Q: What does r²SCAN give for Al8N4AsP3 (Cm) (+2.25% uniaxial strain along [010], other dimensions held)?
A: The energy relative to the unstrained cell is 5.211 meV/atom and the uniaxial stress, positive in tension is 4.946 GPa.

Task: estimate the PET-OMat-S (machine-learned potential) result for ZrTa2Mo2C5 (C2/m) (+3% biaxial strain in the (100) plane).
Answer: energy relative to the unstrained cell 33.79 meV/atom and mean in-plane stress, positive in tension 15.12 GPa

Task: estimate the rev-vdW-DF2 result for W4S4Te3Se (Cm) (-2.4% uniaxial strain along [010]).
Answer: energy relative to the unstrained cell 7.634 meV/atom and uniaxial stress, positive in tension -4.815 GPa

Q: What does GGA-PBEsol give for Pb7SnSe8 (Fm-3m) (+1% biaxial strain in the (001) plane, other dimensions held)?
A: The energy relative to the unstrained cell is 2.469 meV/atom and the mean in-plane stress, positive in tension is 1.413 GPa.

Task: estimate the MACE-MPA-0 (machine-learned potential) result for BaNi3 (R-3m) (-1.5% biaxial strain in the (0001) plane).
Answer: energy relative to the unstrained cell 6.313 meV/atom and mean in-plane stress, positive in tension -3.439 GPa

Task: estimate the MACE-MPA-0 (machine-learned potential) result for Mo4CrSi3 (I4/mcm) (+0.5% biaxial strain in the (100) plane).
Answer: energy relative to the unstrained cell 0.884 meV/atom and mean in-plane stress, positive in tension 2.051 GPa

Q: What does PET-OMat-S (machine-learned potential) give for Zn2Ni12CuAg (Cmmm) (-1.5% biaxial strain in the (001) plane)?
A: The energy relative to the unstrained cell is 4.734 meV/atom and the mean in-plane stress, positive in tension is -4.393 GPa.

Q: What does PET-OMAD-S (machine-learned potential) give for Cs2InBiI6 (Fm-3m) (-1.5% biaxial strain in the (111) plane)?
A: The energy relative to the unstrained cell is -1.089 meV/atom and the mean in-plane stress, positive in tension is -0.101 GPa.

Q: What does MACE-MPA-0 (machine-learned potential) give for Fe6InGe (P4/mmm) (+1.5% shear strain between [110] and [001])?
A: The energy relative to the unstrained cell is 0.963 meV/atom and the shear stress is 1.575 GPa.

Task: estimate the SevenNet-0 (machine-learned potential) result for Sc2InN (R-3m) (+2% uniaxial strain along [0001]).
Answer: energy relative to the unstrained cell 2.874 meV/atom and uniaxial stress, positive in tension 2.639 GPa

Task: estimate the LDA result for RbKBrI (P4/mmm) (+1.6% biaxial strain in the (110) plane).
Answer: energy relative to the unstrained cell 2.611 meV/atom and mean in-plane stress, positive in tension 0.634 GPa

Q: What does MACE-MPA-0+D3(BJ) (machine-learned potential) give for Ca2AuO2Cl (R-3m) (-1% biaxial strain in the (0001) plane)?
A: The energy relative to the unstrained cell is 1.523 meV/atom and the mean in-plane stress, positive in tension is -1.296 GPa.

Q: What does HSE06 give for OsRuRh8 (P2/m) (-3% biaxial strain in the (100) plane)?
A: The energy relative to the unstrained cell is 56.15 meV/atom and the mean in-plane stress, positive in tension is -23.86 GPa.

Task: estimate the MACE-MPA-0 (machine-learned potential) result for BaLiBi (P63/mmc) (+3.6% shear strain between [0001] and [1-100]).
Answer: energy relative to the unstrained cell 2.911 meV/atom and shear stress 0.775 GPa

Task: estimate the r²SCAN result for Cu2GaAlSe4 (Aem2) (+2.4% biaxial strain in the (001) plane).
Answer: energy relative to the unstrained cell 5.963 meV/atom and mean in-plane stress, positive in tension 1.805 GPa

Q: What does MACE-MPA-0 (machine-learned potential) give for BaSeP2O8 (C2/m) (-4.5% biaxial strain in the (001) plane)?
A: The energy relative to the unstrained cell is 26.37 meV/atom and the mean in-plane stress, positive in tension is -6.729 GPa.